Simulation summary

r2SCAN+rVV10 predicts that RbMgF3 (rubidium magnesium fluoride) (Cmcm, #63) has a G-modulus of 26 GPa and a Young's modulus E of 69 GPa.
r2SCAN+rVV10 predicts that Na3CuSc2In2S8 (P2/m, #10) has a G-modulus of 38 GPa and a Young's modulus E of 94 GPa.
In the lab, Fe3B (amorphous) shows a Young's modulus of 178 GPa. DFT (r2SCAN) predicts that tetragonal Fe3B (I-4) has a G-modulus of 95 GPa and a Young's modulus E of 246 GPa.
DFT (r2SCAN) predicts that TiVC2 (R-3m, #166) has a G-modulus of 217 GPa and a Young's modulus E of 522 GPa.